At the DFT (r2SCAN) level, a regular Ge-Ge bond with added NH near the interface of nitrided GeO2 on Ge(001) (1.1 Å into the Ge from interface 2) (remark: one site in one model; its rebonding leaves an atom further out short of a bond; a lower structure may be missing; a nearby site is lower; a lower state of another sort isn't counted; not checked against measurements) shows a NH-radical binding energy (bound if >0), q = +1 before and after binding of 3.87 eV.
According to HISS, an S vacancy complexed with NH near the amorphous Al2O3/monolayer MoS2 interface (1.5 Å into the monolayer MoS2 from interface 1) (remark: one site in one model; the passivant doesn't stay bonded at the defect; not checked against measurements) has a NH-radical binding energy (bound if >0), q = +1 before and after binding of 6.39 eV and a binding energy (positive if bound) relative to a free NH radical (Fermi level at the VBM of monolayer MoS2) of 6.43 eV.
According to HISS, an O vacancy with added NH near the interface of HfO2/SiO2 on Si(001) (0.1 Å into the amorphous SiO2 from interface 1, the upper (001) face of Si against SiO2) (remark: one site in one model; not checked against measurements) has a NH-radical binding energy (bound if >0), q = 0 before and after binding of 5.36 eV, a NH dissociation energy to the free NH radical, Fermi level at the valence-band edge of silicon of 5.36 eV, an Eb (>0 bound, free NH radical reference) at midgap EF of Si of 5.36 eV and a passivation energy relative to a free NH radical (positive for binding), EF at the conduction-band edge of Si of 5.36 eV.
According to hybrid DFT (HSE06), an O-vacancy defect with NH added, near the a-HfO2/a-In2O3 heterointerface (0.0 Å into the amorphous HfO2 from interface 1) (remark: one site in one model; a lower state of another sort isn't counted; a lower structure may be missing; the passivant doesn't stay bonded at the defect; the defect moves or rebonds away from this site; its depth differs with its charge; not checked against measurements) has an E_bind relative to a free NH radical (EF = EV + Eg/2 in amorphous In2O3, positive if exothermic) of 4.45 eV.